Calculated properties

Compound & Space group & Method & Remark & ΔE$_f$ [eV/atom] & expt. \\
\hline
Zr$_3$Ir$_2$AgAl$_3$ & No. 189 & MS2 & doubtful: it includes the strain energy of another functional's geometry & -0.71 & - \\
trigonal ThNa2Br6 & P-31m & MACE-MPA-0+D3(BJ) (machine-learned potential) & - & -1.96 & - \\
Cd4Zn2Se3STe2 & C2 & PBEsol & - & -0.52 & - \\
AgPtCuAl & No. 47 & HSE06 & - & -0.43 & - \\
RbAg2Cl3 & Immm & PBEsol & - & -0.96 & - \\
Ag$_8$B$_3$C & No. 221 & r2SCAN & - & 0.98 & - \\
RbLiMgO2 & C2/m & r2SCAN & - & -2.10 & - \\
Y2Ga2AlN5 & R3m & PET-MAD-S 1.6 (machine-learned potential) & - & -1.05 & - \\
CdZn$_5$S$_5$Se & No. 156 & r2SCAN & - & -0.92 & - \\
Li$_2$ZrO$_3$ & No. 65 & SCAN+rVV10 & - & -3.08 & Li2ZrO3 (C2/c): formation enthalpy -1760.2 kJ/mol (298.15 K) \\
Zr$_3$Ga & No. 194 & PET-OMat-S (machine-learned potential) & - & -0.30 & - \\
Zr$_6$Si$_2$P & No. 189 & LDA & doubtful: it includes the strain energy of another functional's geometry & -0.93 & - \\
Ca2YAuO6 & Fm-3m & optPBE-vdW & - & -2.16 & - \\
Sr$_4$SnTe$_5$ & No. 139 & PBEsol & - & -1.44 & - \\
TiPtAl & No. 194 & SevenNet-0 (machine-learned potential) & - & -0.97 & - \\
Cs2PdF3Cl & Amm2 & WC & - & -1.97 & - \\
CaHe$_2$HfF$_6$ & No. 225 & PBEsol & - & -3.08 & - \\
β-BaZrF$_6$ & - & SCAN+rVV10 & - & -4.23 & - \\
KNa2P & Fm-3m & r2SCAN & - & -0.42 & - \\
BeCu$_2$GeTe$_2$Se$_2$ & No. 5 & OFR2 & - & -0.27 & - \\
FeB-type LaSi & Pnma & PET-OMat-S (machine-learned potential) & - & -0.75 & formation enthalpy -130 kJ/mol (298 K) \\
Ba2TiSnS6 & Fm-3m & SCAN & doubtful: it includes the strain energy of another functional's geometry & -1.51 & - \\
Ca$_3$PF$_3$ & No. 11 & r2SCAN+D3(BJ)-ATM & - & -3.08 & - \\
CoNi$_2$Al$_3$ & No. 164 & PBEsol & - & -0.63 & - \\